DFT results

interstitial O in a heterostructure of monoclinic HfO₂(010) between TiN(001) electrodes, 2.1 Å from the outermost atomic plane of the electrode at interface 1, 9.4×10¹³ cm⁻²; PBEsol (remark: one site in one model; the defect moves or rebonds away from this site; includes another atom's leaving its site; includes a wider rearrangement of the stack; only its sign was checked against measurements); electron barrier shift (positive for an increase in effective work function) 0.53 eV